First-principles data

| Compound | Case | Method | Remark | Isotropic ²⁷Al hyperfine coupling a [MHz] | Axial ²⁷Al hyperfine coupling b (A∥ = a + 2b) [MHz] |
|---|---|---|---|---|---|
| α-aluminum oxide | lanthanum–yttrium defect pair (La_Al–Y_Al), charge +1, spin 1/2, about C1 symmetry, nucleus: Al with 6 O at 1.79 to 2.01 Å, 1.97 Å from the atom with the most spin | DD-PBE0 on HSE06 geometries | the isotropic part lacks core polarization | -15.7 | 0.50 |
| w-aluminum nitride | calcium–hafnium defect pair (Ca_Al–Hf_Al), charge +1, spin 1/2, about C1 symmetry, nucleus: Al with 4 N at 1.85 to 1.94 Å, 1.94 Å from the atom with the most spin | PBEsol on HSE06 geometries | the isotropic part lacks core polarization | -14.6 | 0.61 |